Computed values

Cu (111), bare, reaction C4H10O3P* → C4H10O2P* + O* at a full inhibitor layer of butylphosphonic acid (bound by BuPO3H2 → PC4H10O3* + ½ H2; 5.4 per nm²), simulation cell cross-section 1.48 nm² by transition-state theory on r²SCAN+rVV10 (remark: this method missed its lab check on layers' densities and losses; faster ways of decomposing weren't searched; other bonds change too; the product can fall back, so it assumes a further step that takes 1 s; the products may lie far above their lowest places; with estimated vibrations) -> common logarithm of the net per-site reaction rate in s⁻¹ at 150 °C, competition from other reactions ignored -23.6, common logarithm of the net per-site reaction rate in s⁻¹ at 250 °C, competition from other reactions ignored -19.2, common logarithm of the net per-site reaction rate in s⁻¹ at 350 °C, competition from other reactions ignored -16.1
W (110), bare, reaction [C3H4F3S]* + HfCl4 → Cl* + [C3H4F3S]HfCl3 at a full inhibitor layer of CF3C2H4SH (bound by CF3C2H4SH → C3H4SF3* + ½ H2; 6.1 per nm²), 1.48 nm² slab cell, gas phase at 10 Pa by transition-state theory on rev-vdW-DF2//r²SCAN+rVV10 (remark: not checked against measurements; a structure isn't fully relaxed; from a constrained structure, not a true saddle; the final products' energy is unknown; with estimated vibrations) -> common logarithm of the net per-site reaction rate in s⁻¹ at 150 °C, competition from other reactions ignored -57.7, common logarithm of the net per-site reaction rate in s⁻¹ at 250 °C, competition from other reactions ignored -47.0, common logarithm of the net per-site reaction rate in s⁻¹ at 350 °C, competition from other reactions ignored -39.6
bare TiN(100), reaction Mo(cht)(CO)3 → Mo(cht)(CO)2* + CO* (Mo(cht)(CO)3 = tricarbonyl(cycloheptatriene)molybdenum) at a full inhibitor layer of 3-hexyne (bound by hexyne → C6H9* + ½ H2; 2.8 per nm²), 1.78 nm² cell, gas at 10 Pa by transition-state theory on optB88-vdW//r²SCAN+rVV10 (remark: not checked against measurements; from a constrained structure, not a true saddle; the product can fall back, so it assumes a further step that takes 1 s; with estimated vibrations) -> common logarithm of the net per-site reaction rate in s⁻¹ at 150 °C, competition from other reactions ignored -25.8, common logarithm of the net per-site reaction rate in s⁻¹ at 250 °C, competition from other reactions ignored -23.8, common logarithm of the net per-site reaction rate in s⁻¹ at 350 °C, competition from other reactions ignored -22.4
a-HfO2 with a surface OH coverage of 6.7 per nm², reaction [C4H7O2]* + Hf(NMe2)4 → NMe2* + [C4H7O2]Hf(NMe2)3* (Hf(NMe2)4 = tetrakis(dimethylamido)hafnium) at a full inhibitor layer of butanoic acid (bound by nPrCOOH + OH* → C4H7O2* + H2O; 5.0 per nm²), less one molecule per cell,, 1.19 nm² slab cell, gas phase at 10 Pa by transition-state theory on rev-vdW-DF2//r²SCAN+rVV10 (remark: not checked against measurements; a higher saddle may lie on the way; from a constrained structure, not a true saddle; one patch of a glass that a learned potential made; the product can fall back, so it assumes a further step that takes 1 s; with estimated vibrations) -> common logarithm of the net per-site reaction rate in s⁻¹ at 150 °C, competition from other reactions ignored -47.8, common logarithm of the net per-site reaction rate in s⁻¹ at 250 °C, competition from other reactions ignored -42.6, common logarithm of the net per-site reaction rate in s⁻¹ at 350 °C, competition from other reactions ignored -39.1
dried amorphous SiO2, with strained, exposed Si and 1.4 free OH per nm², reaction [C4H9S]* + Ru(EtCp)2 → EtCp* + [C4H9S]Ru(EtCp) (Ru(EtCp)2 = bis(ethylcyclopentadienyl)ruthenium) at a full inhibitor layer of butanethiol (bound by BuSH → C4H9S* + H*; 0.7 per nm²), 1.45 nm² cell, gas at 10 Pa by transition-state theory on rev-vdW-DF2//r²SCAN+rVV10 (remark: not checked against measurements; from a constrained structure, not a true saddle; one patch of a glass that a learned potential made; the slab has a lower form; with estimated vibrations) -> common logarithm of the net per-site reaction rate in s⁻¹ at 150 °C, competition from other reactions ignored -29.2, common logarithm of the net per-site reaction rate in s⁻¹ at 250 °C, competition from other reactions ignored -24.2, common logarithm of the net per-site reaction rate in s⁻¹ at 350 °C, competition from other reactions ignored -20.8
Ru(0001)-(2×2)-O (0.25 ML, hcp sites), reaction MoCl5 → MoCl4* + Cl* at a full inhibitor layer of (dimethylamino)trimethylsilane (bound by SiMe3(NMe2) → SiC3H9* + C2H6N*; 1.1 per nm²), 1.76 nm² slab cell, gas phase at 10 Pa by transition-state theory on optB88-vdW//r²SCAN+rVV10 (remark: not checked against measurements; the inhibitors move aside, over an unknown barrier; the product can fall back, so it assumes a further step that takes 1 s; with estimated vibrations) -> common logarithm of the net per-site reaction rate in s⁻¹ at 250 °C, competition from other reactions ignored 3.3, common logarithm of the net per-site reaction rate in s⁻¹ at 400 °C, competition from other reactions ignored 2.8, common logarithm of the net per-site reaction rate in s⁻¹ at 550 °C, competition from other reactions ignored 2.4